First-principles data

- Li4ZnN2 in R-3m, (11-20) facet, 7.2 Å film: PBEsol ionization potential (IP) 3.86 eV
- zinc-blende CuI, (110) facet, 6.3 Å film: BLYP ionization potential (IP) 4.66 eV; vs expt.: CuI (F-43m): ionisation energy 6 eV (photoemission threshold)
- Ba2CdP2 in Cmc21, (100) facet, 8.9 Å film: PBEsol ionization potential (IP) 3.39 eV
- YSc2N3 in P4/nmm, (100) facet, 6.5 Å film: PBEsol ionization potential (IP) 3.21 eV
- YAgS2 in P-421m, (001) surface, 16.3 Å film: r²SCAN+SOC ionization potential (IP) 5.37 eV
- TiGeTe4 in Cmc21, 2D form, 2 layers: BEEF-vdW ionization potential (IP) 4.79 eV
- AcHO2 in P21, (100) facet, 4.2 Å film: HISS ionization potential (IP) 5.91 eV
- ordered Cd0.2Hg0.8S0.2Te0.8 in Imm2, (010) facet, 11.3 Å film: TASK ionization potential (IP) 5.06 eV
- ordered Ga0.5Al0.5N, thin film exposing the (010) face, about 8 Å thick, with In for the outermost Ga: PBEsol ionization potential (IP) 3.84 eV
- IrPS3Se in C2/m, 2D form, 2 layers: rVV10 ionization potential (IP) 5.77 eV
- Rb2SiH5F in I4mm, (100) facet, 8.6 Å film: PBEsol ionization potential (IP) 4.35 eV
- ZrPdGe in P21/m, (010) surface, 3.9 Å film: v2-sregTM ionization potential (IP) 4.58 eV